DFT results

## tetragonal V5Si2C (space group I4/mcm)
DFT-PBE results
net magnetization: 0.00 μB/atom

## tetragonal Fe3Co2Pd (space group P4/mmm)
WC results
net magnetization: 2.01 μB/atom

## tetragonal NaGdGa6 (space group P4/mmm), -4.5% biaxial strain in (110), no Poisson relaxation
PW91 results
net magnetization: 0.87 μB/atom

## trigonal CsVSe2O8 (space group P321)
DFT-r2SCAN results
net magnetization: 0.17 μB/atom

## MnNiH4 (space group Cmmm)
DFT-PBE results
net magnetization: 0.55 μB/atom

## monoclinic Co3ZnF8 (space group P2/m), -3% uniaxial strain parallel to [010]
WC results
net magnetization: 0.75 μB/atom

## CaNiOS (space group Pmmm)
DFT-PBEsol results
net magnetization: 0.23 μB/atom

## hexagonal LiFe6In3Sb3 (space group P-6m2)
DFT-PBEsol results
net magnetization: 0.88 μB/atom

## monoclinic EuScMn4P4 (space group P2/m)
DFT-PBEsol results
net magnetization: 1.41 μB/atom

## CuBrCl, ultrathin sheet
DFT-PBE results
net magnetization: 0.00 μB/atom

## cubic YFeNi4Se8 (space group F-43m), at a pressure of 6 GPa
DFT-PBEsol results
net magnetization: 0.06 μB/atom

## tetragonal Fe4CoPt3 (space group I4/mmm), biaxially strained by -1.2% in the (001) plane
DFT (LDA) results
net magnetization: 1.67 μB/atom